Computed values

a fit to the RPA's screening (on r2SCAN's bands) gives SrAgSF (P4/nmm, #129) a range-separation parameter μ of 1.36 Å⁻¹. a fit to the RPA's screening (on r2SCAN's bands) predicts that NaLaTi2O6 (Pmc21) has a range-separation parameter μ of 1.40 Å⁻¹.